Calculations on a Zn atom (with a share of the trapped electrons; neighbours O at 1.91 and 2.03 Å; nearest metal Ga at 2.51 Å; 1.72 Å from the defect) at an O vacancy (charge 0; the missing O was bonded to 2 In, 1 Ga and 1 Zn; nearest metals Ga at 1.6 Å, Zn at 1.7 Å, In at 2.5 Å, In at 3.2 Å and Ga at 3.8 Å) in low-density non-crystalline InGaZnO₄ (mass density 5.24 g/cm³) with HSE06 on r²SCAN geometries (remark: such values missed their lab check; a learned potential made the glass) yield a C_Q(⁶⁷Zn) of 41.2 MHz and a quadrupolar asymmetry parameter ηQ of 0.56.